Simulation summary

1. orthorhombic tridymite (SiO2) [C2221, no. 20], (110) face, 13.2 Å thick: DFT (PBE) average nearest-neighbor distance ⟨d_NN⟩ 1.592 Å, geometric slab thickness excluding atomic radii 12.05 Å, shortest interatomic distance 1.535 Å
2. CdCl2 [R-3m], sheet, 2 layers: PBE+D3(BJ) E_vac − E_CBM 4.23 eV
3. YSc2N3 [Immm]: PET-OMat-S (machine-learned potential) isotropic shear modulus μ (Hill approximation) 133.8 GPa, E_VRH 319.7 GPa
4. infinite-layer CaCuO2, Sr-for-Ca substitution, 1/8 substitution: DFT (PBEsol) density of states N(E) averaged over approximately E_F ± 0.4 eV 0.181 states/eV per atom
5. ordered AlP0.5As0.5 (11-20) [R3m, no. 160], 17.7 Å thick: DFT (LDA) E_vac − E_CBM 4.73 eV
6. VMnC (100) [I-4m2, no. 119], 7.9 Å thick: DFT (PBEsol) (remark: doubtful) density of states N(E) averaged over approximately E_F ± 0.2 eV 1.044 states/eV per atom
7. ordered Si0.5Sn0.125Ge0.375 [Fmm2, no. 42]: DFT (PBE) calculated density 4.000 g cm⁻³, average nearest-neighbor distance ⟨d_NN⟩ 2.441 Å, a 8.060 Å, lattice parameter b 8.092 Å, unit cell dimension c 11.43 Å, Ge–neighbour distance averaged over the 4 closest atoms 2.479 Å
8. Pt3Pd3GeSi2 [P31m, no. 157], neutral Si-on-Pd antisite defect, 27-atom supercell: DFT (PBE) density of states N(E) averaged over approximately E_F ± 0.4 eV 0.300 states/eV per atom
9. FeSi-type CrSi (001), 9.2 Å thick: DFT (LDA) magnetic moment per atom 0.15 μB per atom
10. RuGa3 (100) [P42/mnm, no. 136], 16.0 Å thick: DFT (LDA) average nearest-neighbor distance ⟨d_NN⟩ 2.426 Å, geometric slab thickness excluding atomic radii 14.35 Å, shortest interatomic distance 2.383 Å
11. LiCuO (110) [I4/mmm, no. 139], 18.1 Å thick: DFT (PBE) E_vac − E_VBM 3.91 eV
12. Hf6W6Bi3Sb [R3, no. 146]: AM05 (remark: doubtful: it includes the strain energy of another functional's geometry) energy relative to the composition-weighted average of Hf3W3Sb2 and Hf3W3Bi2 in their R32 forms 0.126 meV/atom